Simulation summary

Within DFT (r2SCAN), Al5Mn2Ta (I4/mmm) is found to have a σ_abs/V for a small spherical nanoparticle in water at λ = 400–700 nm of 12 μm²/μm³ and a σ_abs/V for a small spherical nanoparticle in water at λ = 700–1350 nm of 4.5 μm²/μm³.
Within DFT (r2SCAN), Ta4Nb5Rh2 (C2/m) is found to have a σ_abs/V for a small spherical nanoparticle in water at λ = 400–700 nm of 13 μm²/μm³ and a σ_abs/V for a small spherical nanoparticle in water at λ = 700–1350 nm of 3.0 μm²/μm³.
Within DFT (r2SCAN), Sc2MgIn5 (Amm2) is found to have a σ_abs/V for a small spherical nanoparticle in water at λ = 400–700 nm of 13 μm²/μm³ and a σ_abs/V for a small spherical nanoparticle in water at λ = 700–1350 nm of 3.5 μm²/μm³.
Cu3IrSc4 (R-3m) was studied in DFT (r2SCAN), where its σ_abs/V for a small spherical nanoparticle in water at λ = 400–700 nm equals 23 μm²/μm³ and its σ_abs/V for a small spherical nanoparticle in water at λ = 700–1350 nm equals 9.1 μm²/μm³.
PdIr2Hf (P4/mmm) was studied in DFT (r2SCAN), where its σ_abs/V for a small spherical nanoparticle in water at λ = 400–700 nm equals 8.9 μm²/μm³ and its σ_abs/V for a small spherical nanoparticle in water at λ = 700–1350 nm equals 4.8 μm²/μm³.
Al7Hf6 (R-3m) was studied in DFT (r2SCAN), where its σ_abs/V for a small spherical nanoparticle in water at λ = 400–700 nm equals 13 μm²/μm³ and its σ_abs/V for a small spherical nanoparticle in water at λ = 700–1350 nm equals 3.6 μm²/μm³.
Within DFT (r2SCAN), HfCuGaGe (P4/nmm) is found to have a σ_abs/V for a small spherical nanoparticle in water at λ = 400–700 nm of 16 μm²/μm³ and a σ_abs/V for a small spherical nanoparticle in water at λ = 700–1350 nm of 6.0 μm²/μm³.
AlPtFeTi (F-43m) was studied in DFT (r2SCAN), where its σ_abs/V for a small spherical nanoparticle in water at λ = 400–700 nm equals 10 μm²/μm³ and its σ_abs/V for a small spherical nanoparticle in water at λ = 700–1350 nm equals 4.9 μm²/μm³.